Relaxed structures from a DFT study of the etch step (*O)SiF3 + HCl(g) + H2O(g) → *OH + H2O(g) + SiClF3(g) (HCl breaking the last Si-O back bond, with H2O as the proton's relay; once the site has reacted with 2 HF) on amorphous SiO2 with 4.1 OH per nm²

They can include metastable forms and reference structures, such as a clean host or a free molecule. Learned potentials proposed many of the starting structures, and made any amorphous part.

A slab (ClF3H16O60Si29), relaxed in r2SCAN+rVV10 with the first 34 atoms held:
109
Lattice="12.0481 0 0 -0.1842 12.0409 0 0 0 27.5" pbc="T T F"
H 6.495 8.504 6
H 1.397 2.37 6.221
H 5.891 4.253 6.189
H 11.44 11.547 6.235
O 0.269 11.591 6.618
O 0.771 2.226 6.933
O 8.161 3.645 7.092
H 10.633 4.226 7.212
Si 6.606 3.958 7.436
Si 6.571 8.685 7.449
Si 0.771 0.764 7.654
O 7.192 10.182 7.743
H 2.94 4.14 7.884
Si 9.444 3.98 8.027
O 5.941 2.668 8.148
O 7.549 7.546 8.092
O 5.076 8.57 8.086
O 2.237 0.405 8.21
O 6.488 5.182 8.481
O 9.145 0.083 8.704
O 11.695 0.874 8.784
O 9.067 5.368 8.81
O 3.884 10.753 8.875
O 9.703 2.679 8.951
Si 7.654 6.183 8.968
Si 7.948 10.878 9
Si 3.326 0.06 9.347
Si 10.2 1.178 9.301
Si 4.285 9.267 9.312
O 8.806 9.659 9.647
O 2.968 8.441 9.835
O 6.863 11.426 10.101
O 5.329 9.28 10.562
O 2.308 11.819 10.685
Si 2.943 4.273 9.352
O 2.968 5.871 9.506
O 4.483 1.15 9.661
Si 5.347 2.522 9.653
O 4.313 3.706 9.995
O 1.709 3.587 10.183
O 7.312 6.484 10.515
Si 2.869 7.026 10.602
O 6.57 2.685 10.704
O 10.27 1.047 10.903
Si 9.274 9.509 11.194
O 1.47 6.795 11.388
O 10.825 9.869 11.396
O 4.172 7.051 11.582
Si 1.291 3.256 11.729
O 8.993 8.026 11.748
Si 7.162 11.514 11.712
O 11.728 3.074 11.804
O 9.044 3.136 11.914
Si 7.652 7.14 11.938
Si 4.977 8.431 11.925
Si 10.383 2.2 12.042
Si 7.524 2.534 12.009
Si 2.05 0.284 12.145
O 7.754 0.951 12.144
O 8.408 10.556 12.058
O 2.046 1.905 12.234
O 0.351 11.798 12.284
O 6.431 8.056 12.513
O 1.735 4.52 12.67
Si 11.667 10.414 12.655
Si 1.256 6.065 12.825
O 6 11.109 12.77
O 4.001 9.256 12.906
O 0.668 9.242 13.015
O 7.896 6.017 13.058
O 2.785 11.623 13.278
O 6.787 3.044 13.356
O 11.781 6.077 13.389
O 10.426 1.46 13.474
O 2.039 7.062 13.868
O 10.73 10.846 13.927
H 7.282 3.629 13.958
Si 3.434 10.318 13.992
Si 1.295 8.456 14.297
Si 6.144 11.132 14.415
Si 10.86 0.335 14.537
H 6.733 1.312 14.483
Si 8.274 6.221 14.619
O 9.696 7.003 14.675
Si 11.251 6.615 14.838
H 6.927 9.049 14.868
O 2.353 9.509 14.921
O 4.644 10.801 14.939
O 6.896 0.489 14.97
O 7.176 9.988 14.974
O 0.258 0.782 15.116
O 8.299 4.684 15.143
O 0.017 8.01 15.211
O 7.147 7.173 15.323
O 9.745 0.263 15.703
H 10.088 9.321 15.675
H 0.572 0.428 15.95
H 8.578 9.75 15.877
O 11.487 5.479 15.955
H 8.457 4.462 16.064
H 7.309 7.225 16.284
O 9.408 9.462 16.356
F 8.366 2.264 16.711
H 11.089 5.673 16.814
H 9.258 8.481 16.934
Si 9.03 0.866 16.988
F 7.787 11.91 17.559
Cl 9.056 7.081 17.762
F 10.102 1.108 18.11

A slab (F3H13O59Si29), relaxed in r2SCAN+rVV10 with the first 34 atoms held:
104
Lattice="12.0481 0 0 -0.1842 12.0409 0 0 0 27.5" pbc="T T F"
H 6.495 8.504 6
H 1.397 2.37 6.221
H 5.891 4.253 6.189
H 11.44 11.547 6.235
O 0.269 11.591 6.618
O 0.771 2.226 6.933
O 8.161 3.645 7.092
H 10.633 4.226 7.212
Si 6.606 3.958 7.436
Si 6.571 8.685 7.449
Si 0.771 0.764 7.654
O 7.192 10.182 7.743
H 2.94 4.14 7.884
Si 9.444 3.98 8.027
O 5.941 2.668 8.148
O 7.549 7.546 8.092
O 5.076 8.57 8.086
O 2.237 0.405 8.21
O 6.488 5.182 8.481
O 9.145 0.083 8.704
O 11.695 0.874 8.784
O 9.067 5.368 8.81
O 3.884 10.753 8.875
O 9.703 2.679 8.951
Si 7.654 6.183 8.968
Si 7.948 10.878 9
Si 3.326 0.06 9.347
Si 10.2 1.178 9.301
Si 4.285 9.267 9.312
O 8.806 9.659 9.647
O 2.968 8.441 9.835
O 6.863 11.426 10.101
O 5.329 9.28 10.562
O 2.308 11.819 10.685
Si 2.946 4.269 9.351
O 2.98 5.867 9.497
Si 5.346 2.517 9.648
O 4.482 1.148 9.658
O 4.313 3.7 9.999
O 1.709 3.587 10.182
O 7.34 6.468 10.53
Si 2.872 7.023 10.589
O 6.58 2.669 10.681
O 10.269 1.051 10.905
Si 9.267 9.519 11.197
O 1.456 6.796 11.347
O 10.814 9.888 11.397
O 4.169 7.046 11.577
Si 1.276 3.251 11.723
Si 7.147 11.524 11.712
O 11.714 3.079 11.797
O 9.011 8.032 11.754
O 9.035 3.149 11.914
Si 4.986 8.421 11.923
Si 10.369 2.204 12.045
Si 7.521 2.53 11.994
Si 7.683 7.135 11.952
Si 2.039 0.275 12.144
O 7.785 0.953 12.137
O 8.369 10.537 12.06
O 2.027 1.899 12.236
O 0.35 11.779 12.293
O 6.435 8.023 12.514
O 1.702 4.525 12.664
Si 11.634 10.416 12.679
O 5.949 11.18 12.749
Si 1.23 6.078 12.782
O 4.015 9.248 12.908
O 8 6.044 13.092
O 0.593 9.217 13.081
O 6.733 3.053 13.305
O 2.768 11.606 13.275
O 11.755 6.125 13.357
O 10.412 1.493 13.491
O 2.047 7.046 13.825
H 7.216 3.615 13.943
O 10.676 10.873 13.909
Si 3.435 10.309 13.989
Si 1.295 8.425 14.314
H 6.599 1.416 14.416
Si 6.108 11.215 14.402
Si 10.777 0.331 14.547
Si 8.307 6.132 14.673
H 7.069 9.219 14.719
O 6.757 0.62 14.948
Si 11.363 6.504 14.907
O 2.362 9.482 14.914
O 7.195 10.151 14.938
O 4.62 10.827 14.939
O 9.776 6.711 15.01
O 8.113 4.583 15.122
O 0.148 0.779 15.201
O 7.237 7.165 15.341
O 0.114 7.886 15.301
O 9.616 0.262 15.67
H 0.517 0.248 15.909
H 8.415 4.185 15.942
O 11.708 5.303 15.938
H 0.572 5.057 16.1
H 7.454 7.531 16.202
F 8.332 2.298 16.735
Si 8.906 0.843 16.959
F 7.597 11.956 17.514
F 9.966 0.997 18.113
